{"formula": "orthorhombic Sr2CuO3 (distrontium cuprate)", "sg": "Immm", "case": "Bi on the Cu site (Bi_Cu), 1-in-5 replacement", "xc": "r²SCAN", "remark": "doubtful: the average over energy may be far from the value at the Fermi level itself, and can even change the other way", "near-Fermi-level density of states (DOS, window half-width ≈ 0.4 eV) [states/eV per atom]": 0.151}
{"formula": "Mo4Cr", "sg": "I4/m", "case": "neutral Mo-on-Cr antisite, 25-atom cell", "xc": "r²SCAN", "near-Fermi-level density of states (DOS, window half-width ≈ 0.4 eV) [states/eV per atom]": 0.644}
{"formula": "orthorhombic ScZr2Fe", "sg": "Pnma", "xc": "LDA", "near-Fermi-level density of states (DOS, window half-width ≈ 0.4 eV) [states/eV per atom]": 1.125}
{"formula": "Au4AgZn2Al", "sg": "R-3m", "case": "neutral Au-on-Zn antisite, 32-atom cell", "xc": "r2SCAN+SOC", "near-Fermi-level density of states (DOS, window half-width ≈ 0.4 eV) [states/eV per atom]": 0.259}
{"formula": "monoclinic Sc5Ir6Sn", "sg": "C2/m", "xc": "optB88-vdW", "near-Fermi-level density of states (DOS, window half-width ≈ 0.4 eV) [states/eV per atom]": 0.338}
{"formula": "V11Ir", "sg": "Immm", "xc": "PBEsol", "near-Fermi-level density of states (DOS, window half-width ≈ 0.4 eV) [states/eV per atom]": 1.221}
{"formula": "tetragonal WMnPd14", "sg": "P4/mmm", "case": "neutral Pd-site vacancy (V_Pd) (site 4 of 5), 32-atom simulation cell", "xc": "HISS", "remark": "doubtful: the cells may be in different spin or electronic states, so their differences needn't come from the stated change", "near-Fermi-level density of states (DOS, window half-width ≈ 0.4 eV) [states/eV per atom]": 0.451, "spin polarization near E_F [%]": -19.89, "net spin magnetization integrated over the cell [Bohr magnetons]": 10.16}
{"formula": "cubic Ta6PtSn", "sg": "Pm-3", "case": "neutral Sn-on-Pt antisite (Sn_Pt), 32-atom simulation cell", "xc": "vdW-DF-cx", "near-Fermi-level density of states (DOS, window half-width ≈ 0.4 eV) [states/eV per atom]": 1.023}
{"formula": "tetragonal Zr2Ru3In", "sg": "P4/mmm", "xc": "r2SCAN+D3(BJ)-ATM", "near-Fermi-level density of states (DOS, window half-width ≈ 0.4 eV) [states/eV per atom]": 0.374}
{"formula": "tetragonal AgBi2SbTe4", "sg": "I4/mmm", "xc": "r2SCAN+D3(BJ)-ATM", "near-Fermi-level density of states (DOS, window half-width ≈ 0.4 eV) [states/eV per atom]": 0.450}
{"formula": "rhombohedral La2Sc", "sg": "R32", "case": "Sr on the La site (Sr_La) (next to 6 La and 6 Sc), 1-in-16 replacement", "xc": "r²SCAN", "near-Fermi-level density of states (DOS, window half-width ≈ 0.4 eV) [states/eV per atom]": 1.513}
{"formula": "trigonal ordered Hf1.5Zr0.5CS", "sg": "P3m1", "case": "Sn on the Zr site (Sn_Zr), 1-in-4 replacement", "xc": "r²SCAN", "near-Fermi-level density of states (DOS, window half-width ≈ 0.4 eV) [states/eV per atom]": 0.228}